First-principles data

| formula | space group | system | functional | ⁶⁹Ga quadrupole coupling constant [MHz] | Voronoi atomic spin population ρ [electrons] |
|---|---|---|---|---|---|
| InGaZnO4 | P2/m | substitutional mercury impurity at the gallium site (HgGa), Ga and Zn ordered in rows, charge 0, spin 1/2, about Cs symmetry, nucleus: Ga with 5 O at 1.90 to 2.02 Å, 1.93 Å from the atom with the most spin | r2SCAN on HSE06 geometries | 15.9 | -0.004 |